| Compound | Case | Functional | Mean bond length from V to Cl [Å] | Mean bond length from V to hydroxide [Å] | Mean bond length from V to water [Å] | Number of hydrogen bonds donated to the outer waters | Number of hydrogen bonds accepted from the outer waters |
|---|---|---|---|---|---|---|---|
| aqueous [VCl2(OH)(H2O)3]⁺ | octahedral, doublet | B3LYP-D4/C-PCM with 12 explicit outer waters | 2.363 | 1.663 | 2.062 | 6 | 3 |